| crystal | case | functional | remark | result |
|---|---|---|---|---|
| amorphous HfO2 with 6.7×10¹⁴ OH/cm² | reaction O-H* + Hf(NMe2)4 → O-Hf(NMe2)3* + HNMe2 (Hf(NMe2)4 = tetrakis(dimethylamido)hafnium) at a full inhibitor layer of butyl(dimethylamino)dimethylsilane (bound by SiMe2(nBu)(NMe2) + H* → SiC6H15* + C2H7N; 2.5 per nm²), 10 Pa gas pressure, 1.19 nm² cell | transition-state theory on rev-vdW-DF2//r²SCAN+rVV10 | not checked against measurements; a surface atom is drawn up, over an unknown barrier; an unconfirmed saddle; one patch of a glass that a learned potential made; with estimated vibrations | lg(k/s⁻¹) for the reaction starting from the adsorbed state, 250 °C -17.9 |
| Si(100)-(2×1), with one NH2 and one H on each dimer, and every NH2 on the same side of the row | reaction N-H* + Hf(MeCp)2Me(OMe) → N-Hf(MeCp)2Me* + MeOH (Hf(MeCp)2Me(OMe) = methoxo(methyl)bis(methylcyclopentadienyl)hafnium), 1.18 nm² cell, gas at 10 Pa | transition-state theory on optB88-vdW//r²SCAN+rVV10 | r2SCAN+rVV10 missed its lab check on sticking probabilities; a lower path may exist; crowded by its periodic images; with estimated vibrations | lg(k/s⁻¹) for the reaction starting from the adsorbed state, 250 °C 1.2 |
| bare Mo(110) | reaction [C8H18O3P]* + Mo(CO)6 → [C8H18O3P]Mo(CO)5* + CO at a full inhibitor layer of octylphosphonic acid (bound by OctPO3H2 → PC8H18O3* + ½ H2; 5.9 per nm²), less one molecule per cell,, 1.54 nm² cell, gas at 10 Pa | transition-state theory on rev-vdW-DF2//r²SCAN+rVV10 | not checked against measurements; from a constrained structure, not a true saddle; the reference layer relaxed to a lower form; with estimated vibrations | lg(k/s⁻¹) for the reaction starting from the adsorbed state, 250 °C -49.2 |
| bare copper(111) | reaction [C4H10O3P]* + Ru(tmm)(CO)3 → [C4H10O3P]Ru(tmm)(CO)2* + CO (Ru(tmm)(CO)3 = tricarbonyl(trimethylenemethane)ruthenium) at a full inhibitor layer of butylphosphonic acid (bound by BuPO3H2 → PC4H10O3* + ½ H2; 5.4 per nm²), 10 Pa gas pressure, 1.48 nm² cell | transition-state theory on optB88-vdW//r²SCAN+rVV10 | not checked against measurements; from a constrained structure, not a true saddle; with estimated vibrations | lg(k/s⁻¹) for the reaction starting from the adsorbed state, 250 °C -40.0 |
| dried amorphous SiO2, with strained, exposed Si and 1.4 free OH per nm² | reaction [C2H6N]* + Ru(tmm)(CO)3 → [C2H6N]Ru(tmm)(CO)2* + CO (Ru(tmm)(CO)3 = tricarbonyl(trimethylenemethane)ruthenium) at a full inhibitor layer of (dimethylamino)trimethylsilane (bound by SiMe3(NMe2) → SiC3H9* + C2H6N*; 0.7 per nm²), 1.45 nm² cell, gas at 10 Pa | transition-state theory on rev-vdW-DF2//r²SCAN+rVV10 | not checked against measurements; an unconfirmed saddle; one patch of a glass that a learned potential made; the slab has a lower form; with estimated vibrations | lg(k/s⁻¹) for the reaction starting from the adsorbed state, 250 °C -7.5 |
| bare Ru(0001) | reaction Hf(NMe2)4 → Hf(NMe2)3* + NMe2* (Hf(NMe2)4 = tetrakis(dimethylamido)hafnium) at a full inhibitor layer of 1,3-diisopropylimidazol-2-ylidene (bound by IiPr → C9H15N2* + ½ H2; 1.9 per nm²), 1.57 nm² cell, gas at 10 Pa | transition-state theory on optB88-vdW//r²SCAN+rVV10 | not checked against measurements; from a constrained structure, not a true saddle; with estimated vibrations | lg(k/s⁻¹) for the reaction starting from the adsorbed state, 250 °C -39.6 |
| bare tungsten(110) | reaction HfCl4 → HfCl3* + Cl* at a full inhibitor layer of pinacolborane (bound by HBpin → BC6H12O2* + ½ H2; 2.7 per nm²), less one molecule per cell,, 10 Pa gas pressure, 1.48 nm² cell | transition-state theory on optB88-vdW//r²SCAN+rVV10 | not checked against measurements; the inhibitors move aside, over an unknown barrier; with estimated vibrations | lg(k/s⁻¹) for the reaction starting from the adsorbed state, 250 °C 10.7 |
| hexagonal La2O3(0001) surface with a hydroxyl density of 10.0 OH/nm² | reaction MoCl5 → MoCl4* + Cl* at a full inhibitor layer of butanethiol (bound by BuSH + OH* → C4H9S* + H2O; 5.8 per nm²), 10 Pa gas pressure, 1.20 nm² cell | transition-state theory on HSE06-D3(BJ)//r²SCAN+rVV10 | not checked against measurements; a structure isn't fully relaxed; a surface atom is drawn up, over an unknown barrier; from a constrained structure, not a true saddle; its electronic state is in doubt; the slab has a lower form; the surface has many forms, and lower ones may exist; with estimated vibrations | lg(k/s⁻¹) for the reaction starting from the adsorbed state, 400 °C -15.6 |
| bare TiN(100) slab | reaction [C4H7O2]* + Ru(tmm)(CO)3 → [C4H7O2]Ru(tmm)(CO)2* + CO (Ru(tmm)(CO)3 = tricarbonyl(trimethylenemethane)ruthenium) at a full inhibitor layer of butanoic acid (bound by nPrCOOH → C4H7O2* + ½ H2; 5.6 per nm²), less one molecule per cell,, 10 Pa gas pressure, 1.78 nm² cell | transition-state theory on rev-vdW-DF2//r²SCAN+rVV10 | not checked against measurements; from a constrained structure, not a true saddle; its electronic state is in doubt; with estimated vibrations | lg(k/s⁻¹) for the reaction starting from the adsorbed state, 250 °C -34.0 |
| β-Si3N4(0001) with 6.0 OH and 6.0 NH per nm², carrying the product of O-H* + RuCpEt(CO)2 → O-Ru(C5H5)(CO)2* + C2H6 | reaction Ru(C5H5)(CO)2* + H2 → RuH(CO)2* + CpH, 1.50 nm² cell, gas at 10 Pa | transition-state theory on HSE06-D3(BJ)//r²SCAN+rVV10 | not checked against measurements; a lower path may exist; the slab has a lower form; with estimated vibrations | lg(k/s⁻¹) for the reaction starting from the adsorbed state, 250 °C -7.2 |